When CaLa3Co in Pm-3m is calculated with r²SCAN, the ΔHf is 0.03 eV per atom. We ran r²SCAN on Au6In2Si in R-3m and found that its shear modulus of elasticity is 22.8 GPa, its Young's modulus is 64.0 GPa, its Poisson's ratio is 0.40, its mass per unit volume is 13.7 g/cm3, its bulk modulus is 110 GPa and its A^U is 0.19.